{"compound": "gas-phase protolysis Ir(MeCp)(cod) + CH3OH → Ir(CH3O)(cod) + MeCpH", "system": "MeCpH: 1-methylcyclopentadiene, cod: 1,5-cyclooctadiene", "method": "PBE0-D3(BJ)//ωB97X-D3(BJ)", "remark": "the same calculation in ωB97M-V missed its lab check on transition metals' reaction enthalpies", "ΔrH(298 K) [kJ/mol]": 187.5}
{"compound": "bimolecular gas-phase exchange CuI + Al(CH3)3 → Cu(CH3) + Al(CH3)2I", "method": "r2SCAN-D4//ωB97X-D3(BJ)", "remark": "not checked against measurements", "ΔrH(298 K) [kJ/mol]": 9.5}
{"compound": "gas-phase reaction CoF2 + SiH4 → CoHF + SiH3F", "method": "PBE0-D3(BJ)", "remark": "not checked against measurements", "ΔH_rxn at 298 K [kJ/mol]": -5.4, "entropy of reaction at 298 K and 1 bar [J/(mol K)]": 16}
{"compound": "protolytic elimination of HCl from RhCl3 + CH3OH to form Rh(CH3O)Cl2 in the gas phase", "method": "PW6B95-D3(BJ)//ωB97X-D3(BJ)", "remark": "the same calculation in ωB97M-V missed its lab check on transition metals' reaction enthalpies; a ground state's spin is unsure", "ΔrH(298 K) [kJ/mol]": 17.0}